Computed values

GaAlSb2 (P-4m2), (001) biaxial strain, ε = +1.2%; PBE+D3; hole mass (harmonic mean over directions): 0.068 m_e; energy relative to the unstrained cell: 2.183 meV/atom; mean in-plane stress, positive in tension: 0.938 GPa
KLiTe (P4/nmm), at a pressure of 4 GPa; mBJ+SOC (remark: doubtful); hole mass (harmonic mean over directions): 0.821 m_e
AlBNP (P3m1), [11-20] axis strained uniaxially by -0.5%; rSCAN; hole mass (harmonic mean over directions): 0.374 m_e
Ba3Al3Si2GeH3 (R3); GGA-PBEsol; hole mass (harmonic mean over directions): 1.707 m_e; shear modulus (Hill average): 40.96 GPa; Young's modulus (Hill average): 97.56 GPa; highest zone-centre vibration of the computed cell: 1239 cm⁻¹; energy of mixing from BaAlGeH and BaAlSiH in the P3m1 structure: -0.062 meV/atom; Poisson's ratio (Hill average): 0.191
MgZn2S3 (I-4m2); GGA-PBEsol; hole mass (harmonic mean over directions): 0.453 m_e
SnSiO4 (I41md); DFT-LDA; hole mass (harmonic mean over directions): 1.349 m_e
cubic KTO, (001) biaxial strain, ε = -2.4%; GGA-PBEsol (remark: doubtful); hole mass (harmonic mean over directions): 1.407 m_e
zinc-blende aluminum arsenide, under uniaxial strain of +1% in the [001] direction, other dimensions fixed; PBE+D3 (remark: doubtful); hole mass (harmonic mean over directions): 0.231 m_e; energy relative to the unstrained cell: 0.756 meV/atom; uniaxial stress, positive in tension: 1.052 GPa
wurtzite aluminum nitride, ε_biax = +2% in the (0001) plane, all other strains zero; PBEsol+D3; hole mass (harmonic mean over directions): 0.619 m_e
rutile SnO2 (P42/mnm), -2.4% biaxial strain in the (001) plane; PBE+rVV10L; hole mass (harmonic mean over directions): 1.358 m_e
MgZnSe2 (P3m1); MS2; hole mass (harmonic mean over directions): 0.397 m_e
rock-salt cesium chloride; GGA-PBEsol (remark: doubtful); hole mass (harmonic mean over directions): 1.801 m_e
Cs4ClF3 (Pm-3m); r²SCAN; hole mass (harmonic mean over directions): 1.617 m_e
zinc-blende cadmium sulphide (F-43m), (001) biaxial strain, ε = +1.2%; GGA-PBEsol; hole mass (harmonic mean over directions): 0.270 m_e; mean in-plane stress, positive in tension: 0.554 GPa; vs experiment: unstrained CdS (wurtzite, P63mc): hole mass 0.8 m_e
chalcopyrite-type LiPN2, at a pressure of 5 GPa; r²SCAN; hole mass (harmonic mean over directions): 1.222 m_e
cubic boron arsenide (F-43m), (001) biaxial strain, ε = +2%; LDA (VWN); hole mass (harmonic mean over directions): 0.220 m_e
antifluorite lithium selenide; LDA+SOC; hole mass (harmonic mean over directions): 0.536 m_e
LiBGeO4 (I-4), (001) biaxial strain, ε = +1.6%; GGA-PBEsol (remark: doubtful); hole mass (harmonic mean over directions): 4.185 m_e
NaCl-type barium telluride, (110) biaxial strain, ε = -1%; mBJ; hole mass (harmonic mean over directions): 0.470 m_e
ScAuO2 (P63/mmc), in the ScAgO2 lattice; revTPSS; hole mass (harmonic mean over directions): 0.638 m_e
dolomite (CaMgC2O6), at a pressure of 3 GPa; GGA-PBEsol (remark: doubtful); hole mass (harmonic mean over directions): 3.764 m_e
VCoSi (F-43m); GGA-PBEsol; hole mass (harmonic mean over directions): 0.670 m_e; shear modulus (Hill average): 112.4 GPa; Young's modulus (Hill average): 285.9 GPa; elastic constant C11: 348.2 GPa; elastic constant C12: 139.9 GPa
InAl3P4 (P-4m2); GGA-PBEsol; hole mass (harmonic mean over directions): 0.309 m_e; shear modulus (Hill average): 41.64 GPa; Young's modulus (Hill average): 106.8 GPa; elastic constant C11: 146.5 GPa; elastic constant C12: 36.77 GPa
AlB2N3 (I-4m2), -1.6% biaxial strain in the (001) plane; revPBE (remark: doubtful); hole mass (harmonic mean over directions): 0.778 m_e
BeZnSe2 (R3m), (0001) biaxial strain, ε = +1%; GGA-PBE; hole mass (harmonic mean over directions): 0.340 m_e
zinc-blende SiGe (F-43m), +0.5% biaxial strain in the (001) plane; GGA-PBEsol; hole mass (harmonic mean over directions): 0.141 m_e; shear modulus (Hill average): 57.01 GPa; Young's modulus (Hill average): 137.8 GPa; energy relative to the unstrained cell: 0.482 meV/atom; mean in-plane stress, positive in tension: 0.774 GPa
beta-sodium azide, under uniaxial strain of +3% in the [11-20] direction, other dimensions fixed; r²SCAN; hole mass (harmonic mean over directions): 2.202 m_e; energy relative to the unstrained cell: 1.337 meV/atom; uniaxial stress, positive in tension: 1.179 GPa
B2NP (P-4m2); DFT-LDA; hole mass (harmonic mean over directions): 0.255 m_e; shear modulus (Hill average): 222.6 GPa; Young's modulus (Hill average): 508.5 GPa; elastic constant C11: 533.1 GPa; elastic constant C12: 35.02 GPa
BeCdZnTe3 (P3m1); DFT-LDA; hole mass (harmonic mean over directions): 0.241 m_e
boron nitride (Fmm2), at a pressure of 2 GPa; rev-vdW-DF2; hole mass (harmonic mean over directions): 0.912 m_e
MgZn3Se4 (P-43m); GGA-PBEsol; hole mass (harmonic mean over directions): 0.274 m_e; shear modulus (Hill average): 23.90 GPa; Young's modulus (Hill average): 63.37 GPa; highest zone-centre vibration of the computed cell: 298.4 cm⁻¹; energy of mixing from ZnSe and MgSe in the F-43m structure: 12.54 meV/atom; Poisson's ratio (Hill average): 0.326
GaAlP2 (P-4m2); GGA-PBEsol; hole mass (harmonic mean over directions): 0.269 m_e; shear modulus (Hill average): 49.18 GPa; Young's modulus (Hill average): 124.0 GPa; elastic constant C11: 161.5 GPa; elastic constant C12: 34.07 GPa